Calculated properties

formula & space group & case & method & remark & result \\
\hline
DyGa3 & Pm-3m & - & r2SCAN & - & bulk modulus B$_{0}$ 75 GPa \\
SnCdCu$_{2}$Te$_{3}$S & Cm, no. 8 & - & the study of doping limits (r2SCAN, against HSE06's band edges) & - & n-type doping limit below the conduction band minimum 0.17 eV; VBM-referenced Fermi energy at the hole-doping limit 0.03 eV \\
Mg$_{2}$BaLi$_{2}$Ge$_{2}$ & R$\bar{3}$m, no. 166 & - & r2SCAN+rVV10 & - & volumetric mass density 3.63 g cm⁻³; energy relative to competing phases -6 meV per atom; cohesive energy (E$_{coh}$) 2.97 eV/atom; DOS at the Fermi level 0.06 per eV per atom \\
V3O5 & P2/c & (310) surface, on: cation & r2SCAN+U & with the H2O split & H$_{2}$O adsorption energy at a metal or metalloid cation site -1.69 eV; E$_{ads}$(CO) − E$_{ads}$(H$_{2}$O) on a metal or metalloid ion 0.66 eV \\
Lu$_{6}$Ge$_{4}$O$_{17}$ & P2/c, no. 13 & - & HSE06 & - & theoretical lowest direct bandgap 5.38 eV \\
ordered Hf$_{0.5}$Zr$_{0.5}$O$_{2}$ & P2$_{1}$/c, no. 14 & - & r2SCAN & - & modulus of rigidity (G) 104 GPa; elastic modulus 269 GPa \\
SnLaCa$_{2}$N & P4/mmm, no. 123 & (101) surface & r2SCAN & - & surface energy 0.99 J/m² \\
BiGeTe$_{3}$ & P$\bar{3}$1m, no. 162 & - & r2SCAN & - & optical dielectric constant calculated with r2SCAN 12.78 \\
SnSrP & P4/nmm, no. 129 & (001) surface & RPA, on RPBE's structures & - & RPA adsorption energy of CO -0.20 eV \\
Al$_{5}$Ir$_{3}$La$_{2}$ & Ibam, no. 72 & (010) surface & r2SCAN & - & molecular H$_{2}$O adsorption energy (DFT, r2SCAN) -0.74 eV \\
Zr$_{4}$BN$_{2}$ & Cmmm, no. 65 & - & r2SCAN & - & volumetric mass density 6.58 g cm⁻³; energy relative to competing phases 31 meV per atom; cohesive energy (E$_{coh}$) 6.87 eV/atom; DOS at the Fermi level 0.27 per eV per atom \\
indium orthoniobate & P2/c, no. 13 & - & r2SCAN+rVV10 & - & modulus of rigidity (G) 69 GPa; elastic modulus 184 GPa \\
CaRhGa6 & P4/mmm & - & r2SCAN & - & net magnetization 0.00 Bohr magnetons per atom \\
SrCaYBiO6 & P21 & - & r2SCAN & - & net magnetization 0.00 Bohr magnetons per atom \\
In$_{5}$RuGd & P4/mmm, no. 123 & (001) surface & r2SCAN & on the GdIn side of (001), O next to Gd, H to Gd and In & activation barrier E$_{a}$ for H$_{2}$O(ads) dissociation calculated with the r2SCAN functional 0.83 eV; r2SCAN dissociative adsorption energy of H$_{2}$O (adjacent fragments) -1.15 eV; E$_{TS}$ for H$_{2}$O dissociation in r2SCAN -0.049 eV \\
α-quartz GeO2 & P3121 & neutral Ge vacancy, Ge-rich & r2SCAN & - & formation energy 10.58 eV \\